DFT results

r2SCAN meta-GGA gives Ce2TaWN6 (space group No. 14) a DOS at EF with SOC of 0.56 per eV per atom.